Computed values

When a Pr substitutional on Th (PrTh) in Rb2ThF6 [No. 189] is calculated with r2SCAN with HSE06 band edges (remark: further charges may be stable), the emission FWHM at room temperature for electron capture in charge state 0 is 0.99 eV.